Computed values

At the DFT (PBEsol) level, C4Nb3Zr3 in C2 shows a bulk modulus of 224 GPa.